Simulation summary

Task: estimate the DFT (PBEsol) result for NiNa2O3 in C2/m (on the lattice of Na2PdO3).
Answer: bulk modulus 69 GPa

Task: estimate the DFT (r2SCAN) result for Zn2Cd2STe3 in R3m (on the lattice of Mg2Zn2STe3).
Answer: bulk modulus 53 GPa

Task: estimate the PET-OMat-S (machine-learned potential) result for PbTm3Ge in Pm-3m.
Answer: bulk modulus 54 GPa

Q: What does MACE-MPA-0 (machine-learned potential) give for Cu3KRb2As2 in R-3m?
A: The bulk modulus is 20 GPa.

Q: What does PET-OMat-S (machine-learned potential) give for Ta2RuCo3 in R-3m?
A: The bulk modulus is 239 GPa.

Task: estimate the DFT (r2SCAN) result for Ru2Te in P63/mmc.
Answer: bulk modulus 183 GPa

Task: estimate the MACE-MPA-0 (machine-learned potential) result for HfVO4 in I41md.
Answer: bulk modulus 198 GPa

Q: What does DFT (r2SCAN) give for Cd2Pd5Mg in I4/mmm (on the lattice of MgPd5Zn2)?
A: The bulk modulus is 218 GPa.

Task: estimate the DFT (PBEsol) result for MgRbAs in P4/nmm.
Answer: bulk modulus 26 GPa

Task: estimate the PET-OMat-S (machine-learned potential) result for MoNbN2 in P-6m2.
Answer: bulk modulus 328 GPa

Q: What does DFT (r2SCAN) give for Ba2AsH in P4/nmm?
A: The bulk modulus is 35 GPa.

Q: What does DFT (LDA) give for Co5Zr in F-43m?
A: The bulk modulus is 226 GPa.

Task: estimate the DFT (LDA) result for CrFe5Al2 in I4/mmm.
Answer: bulk modulus 236 GPa

Q: What does DFT (PBEsol) give for AuRh7 in Fm-3m?
A: The bulk modulus is 276 GPa.

Q: What does DFT (r2SCAN) give for Cu2PtMn in P4/mmm?
A: The bulk modulus is 171 GPa.

Q: What does SevenNet-l3i5 (machine-learned potential) give for PdPtCo2 in P4/mmm?
A: The bulk modulus is 189 GPa.